Simulation summary

formula & symmetry & functional & result \\
\hline
tetragonal Sr₂CuO₂F₂ & I4/mmm, no. 139 & DFT-r2SCAN & highest magnetic moment on any atom 0.50 Bohr magnetons; magnetic polarization J 0.00 T; energy change from FM to the most stable non-FM ordering -72 meV per magnetic atom \\
tetragonal ZnMnS₂ & P4̄m2, no. 115 & DFT-r2SCAN & highest magnetic moment on any atom 4.11 Bohr magnetons; magnetic polarization J 0.00 T; energy change from FM to the most stable non-FM ordering -178 meV per magnetic atom \\
tetragonal LaCoSi & P4/nmm, no. 129 & DFT-r2SCAN & highest magnetic moment on any atom 0.84 Bohr magnetons; magnetic polarization J 0.00 T; absolute spin polarisation at the Fermi level 0.0 %; energy change from FM to the most stable non-FM ordering -4 meV per magnetic atom \\
monoclinic NaLaCo₂O₆ & P2₁, no. 4 & DFT-r2SCAN & highest magnetic moment on any atom 2.32 Bohr magnetons; magnetic polarization J 0.62 T; absolute spin polarisation at the Fermi level 8 %; energy change from FM to the most stable non-FM ordering 46 meV per magnetic atom \\